First-principles data

r²SCAN+rVV10 with HSE06 band edges gives cubic Li3Sb(111) on hexagonal MoTe2(0001) a valence-band edge of Li3Sb above that of MoTe2 of 1.02 eV and a conduction-band edge of Li3Sb above that of MoTe2 of 0.836 eV. r²SCAN+rVV10 with HSE06 band edges predicts that Pbcn Rh2O3(001) on Pa-3 MgTe2(110) has a valence-band edge of Rh2O3 above that of MgTe2 of -0.963 eV and a conduction-band edge of Rh2O3 above that of MgTe2 of -0.143 eV.